With r²SCAN on HSE06 geometries, we obtain for the Mn_Ga–Hᵢ complex in alpha-gallium mononitride (charge +1, spin 2, about Cs symmetry, nucleus: Mn with 4 N at 1.89 to 2.43 Å, 1 H at 1.94 Å and 2 Ga at 2.72 Å, part of the defect and with the most spin) (remark: not checked against measurements) a ⁵⁵Mn quadrupole coupling constant C_Q of -80.0 MHz.